amorphous tantalum lanthanum oxide (Ta0.67La0.33O2.17) / r2SCAN+rVV10 (remark: a learned potential made the glass; this method failed its lab check; its conductivities tend to be low) / Allen-Feldman thermal conductivity (100 K): 0.355 W/(m K) / Allen-Feldman thermal conductivity (150 K): 0.465 W/(m K) / Allen-Feldman thermal conductivity (200 K): 0.544 W/(m K) / Allen-Feldman thermal conductivity (250 K): 0.601 W/(m K) / Allen-Feldman thermal conductivity (400 K): 0.697 W/(m K) / Allen-Feldman thermal conductivity (500 K): 0.728 W/(m K)
Zn30.4Si13O56.5 glass / r2SCAN+rVV10 (remark: a learned potential made the glass; this method failed its lab check; its conductivities tend to be low) / Allen-Feldman thermal conductivity (100 K): 0.402 W/(m K) / Allen-Feldman thermal conductivity (150 K): 0.508 W/(m K) / Allen-Feldman thermal conductivity (200 K): 0.576 W/(m K) / Allen-Feldman thermal conductivity (250 K): 0.623 W/(m K) / Allen-Feldman thermal conductivity (400 K): 0.701 W/(m K) / Allen-Feldman thermal conductivity (500 K): 0.727 W/(m K)
amorphous Ge26P14Si7Te53 / r2SCAN+rVV10 (remark: a learned potential made the glass; this method failed its lab check; its conductivities tend to be low) / Allen-Feldman thermal conductivity (100 K): 0.124 W/(m K) / Allen-Feldman thermal conductivity (150 K): 0.130 W/(m K) / Allen-Feldman thermal conductivity (200 K): 0.132 W/(m K) / Allen-Feldman thermal conductivity (250 K): 0.133 W/(m K) / Allen-Feldman thermal conductivity (400 K): 0.134 W/(m K) / Allen-Feldman thermal conductivity (500 K): 0.134 W/(m K)
amorphous Te-Ge-Se (26 at.% Ge and 24 at.% Se, balance Te) / r2SCAN+rVV10 (remark: a learned potential made the glass; this method failed its lab check; its conductivities tend to be low) / Allen-Feldman thermal conductivity (600 K): 0.126 W/(m K)
amorphous Zr-Ba-O (cation ratio Zr:Ba = 79:21) / r2SCAN+rVV10 (remark: a learned potential made the glass; this method failed its lab check; its conductivities tend to be low) / Allen-Feldman thermal conductivity (600 K): 0.896 W/(m K)
amorphous As49Te40Se11 / r2SCAN+rVV10 (remark: a learned potential made the glass; this method failed its lab check; its conductivities tend to be low) / Allen-Feldman thermal conductivity (100 K): 0.127 W/(m K) / Allen-Feldman thermal conductivity (150 K): 0.132 W/(m K) / Allen-Feldman thermal conductivity (200 K): 0.134 W/(m K) / Allen-Feldman thermal conductivity (250 K): 0.135 W/(m K) / Allen-Feldman thermal conductivity (400 K): 0.137 W/(m K) / Allen-Feldman thermal conductivity (500 K): 0.137 W/(m K)
amorphous As-Se-In (35 at.% Se and 17 at.% In, balance As) / r2SCAN+rVV10 (remark: a learned potential made the glass; this method failed its lab check; its conductivities tend to be low) / Allen-Feldman thermal conductivity (600 K): 0.172 W/(m K)
amorphous titanium aluminum lanthanum oxide (Ti0.63Al0.2La0.17O1.815) / r2SCAN+rVV10 (remark: a learned potential made the glass; this method failed its lab check; its conductivities tend to be low) / Allen-Feldman thermal conductivity (100 K): 0.464 W/(m K) / Allen-Feldman thermal conductivity (150 K): 0.684 W/(m K) / Allen-Feldman thermal conductivity (200 K): 0.848 W/(m K) / Allen-Feldman thermal conductivity (250 K): 0.966 W/(m K) / Allen-Feldman thermal conductivity (400 K): 1.16 W/(m K) / Allen-Feldman thermal conductivity (500 K): 1.22 W/(m K)
amorphous Ta80Bi20 oxide / r2SCAN+rVV10 (remark: a learned potential made the glass; this method failed its lab check; its conductivities tend to be low) / Allen-Feldman thermal conductivity (600 K): 0.746 W/(m K)
amorphous Sb16Sn9Se75 / r2SCAN+rVV10 (remark: a learned potential made the glass; this method failed its lab check; its conductivities tend to be low) / Allen-Feldman thermal conductivity (600 K): 0.147 W/(m K)
amorphous S-Ge-Sb-Se (22 at.% Ge, 20 at.% Sb and 19 at.% Se, balance S) / r2SCAN+rVV10 (remark: a learned potential made the glass; this method failed its lab check; its conductivities tend to be low) / Allen-Feldman thermal conductivity (600 K): 0.183 W/(m K)
amorphous In-Hf-O (cation ratio In:Hf = 92:8) / r2SCAN+rVV10 (remark: a learned potential made the glass; this method failed its lab check; its conductivities tend to be low) / Allen-Feldman thermal conductivity (600 K): 0.915 W/(m K)
amorphous Se-In (13 at.% In, balance Se) / r2SCAN+rVV10 (remark: a learned potential made the glass; this method failed its lab check; its conductivities tend to be low) / Allen-Feldman thermal conductivity (600 K): 0.143 W/(m K)
amorphous silicon magnesium oxide (Si0.68Mg0.32O1.68) / r2SCAN+rVV10 (remark: a learned potential made the glass; this method failed its lab check; its conductivities tend to be low) / Allen-Feldman thermal conductivity (100 K): 0.494 W/(m K) / Allen-Feldman thermal conductivity (150 K): 0.700 W/(m K) / Allen-Feldman thermal conductivity (200 K): 0.842 W/(m K) / Allen-Feldman thermal conductivity (250 K): 0.942 W/(m K) / Allen-Feldman thermal conductivity (400 K): 1.11 W/(m K) / Allen-Feldman thermal conductivity (500 K): 1.17 W/(m K)
amorphous aluminum titanium scandium oxide (Al0.56Ti0.29Sc0.15O1.645) / r2SCAN+rVV10 (remark: a learned potential made the glass; this method failed its lab check; its conductivities tend to be low) / Allen-Feldman thermal conductivity (600 K): 1.61 W/(m K)
amorphous lanthanum titanium yttrium oxide (La0.71Ti0.15Y0.14O1.575) / r2SCAN+rVV10 (remark: a learned potential made the glass; this method failed its lab check; its conductivities tend to be low) / Allen-Feldman thermal conductivity (600 K): 0.846 W/(m K)
amorphous indium germanium tin oxide (In0.6Ge0.26Sn0.14O1.7) / r2SCAN+rVV10 (remark: a learned potential made the glass; this method failed its lab check; its conductivities tend to be low) / Allen-Feldman thermal conductivity (100 K): 0.433 W/(m K) / Allen-Feldman thermal conductivity (150 K): 0.563 W/(m K) / Allen-Feldman thermal conductivity (200 K): 0.651 W/(m K) / Allen-Feldman thermal conductivity (250 K): 0.712 W/(m K) / Allen-Feldman thermal conductivity (400 K): 0.806 W/(m K) / Allen-Feldman thermal conductivity (500 K): 0.834 W/(m K)
amorphous Se-Te-Ge-Sb (29 at.% Te, 22 at.% Ge and 10 at.% Sb, balance Se) / r2SCAN+rVV10 (remark: a learned potential made the glass; this method failed its lab check; its conductivities tend to be low) / Allen-Feldman thermal conductivity (600 K): 0.133 W/(m K)
amorphous In54Sn31Zr15 oxide / r2SCAN+rVV10 (remark: a learned potential made the glass; this method failed its lab check; its conductivities tend to be low) / Allen-Feldman thermal conductivity (100 K): 0.445 W/(m K) / Allen-Feldman thermal conductivity (150 K): 0.595 W/(m K) / Allen-Feldman thermal conductivity (200 K): 0.702 W/(m K) / Allen-Feldman thermal conductivity (250 K): 0.776 W/(m K) / Allen-Feldman thermal conductivity (400 K): 0.891 W/(m K) / Allen-Feldman thermal conductivity (500 K): 0.925 W/(m K)
amorphous Al63Hf15Zr15Y7 oxynitride with 40% N / r2SCAN+rVV10 (remark: a learned potential made the glass; this method failed its lab check; its conductivities tend to be low) / Allen-Feldman thermal conductivity (600 K): 1.18 W/(m K)
amorphous hafnium niobium yttrium silicon oxide (Hf0.36Nb0.29Y0.29Si0.06O2) / r2SCAN+rVV10 (remark: a learned potential made the glass; this method failed its lab check; its conductivities tend to be low) / Allen-Feldman thermal conductivity (100 K): 0.405 W/(m K) / Allen-Feldman thermal conductivity (150 K): 0.563 W/(m K) / Allen-Feldman thermal conductivity (200 K): 0.677 W/(m K) / Allen-Feldman thermal conductivity (250 K): 0.760 W/(m K) / Allen-Feldman thermal conductivity (400 K): 0.892 W/(m K) / Allen-Feldman thermal conductivity (500 K): 0.933 W/(m K)
amorphous (Ti0.5Zr0.36Si0.14)O2 / r2SCAN+rVV10 (remark: a learned potential made the glass; this method failed its lab check; its conductivities tend to be low) / Allen-Feldman thermal conductivity (100 K): 0.473 W/(m K) / Allen-Feldman thermal conductivity (150 K): 0.686 W/(m K) / Allen-Feldman thermal conductivity (200 K): 0.842 W/(m K) / Allen-Feldman thermal conductivity (250 K): 0.955 W/(m K) / Allen-Feldman thermal conductivity (400 K): 1.14 W/(m K) / Allen-Feldman thermal conductivity (500 K): 1.20 W/(m K)
amorphous Al46Zr38Hf16 oxide / r2SCAN+rVV10 (remark: a learned potential made the glass; this method failed its lab check; its conductivities tend to be low) / Allen-Feldman thermal conductivity (100 K): 0.429 W/(m K) / Allen-Feldman thermal conductivity (150 K): 0.643 W/(m K) / Allen-Feldman thermal conductivity (200 K): 0.808 W/(m K) / Allen-Feldman thermal conductivity (250 K): 0.930 W/(m K) / Allen-Feldman thermal conductivity (400 K): 1.13 W/(m K) / Allen-Feldman thermal conductivity (500 K): 1.20 W/(m K)
amorphous Hf59Nb23Al18 oxide / r2SCAN+rVV10 (remark: a learned potential made the glass; this method failed its lab check; its conductivities tend to be low) / Allen-Feldman thermal conductivity (600 K): 1.03 W/(m K)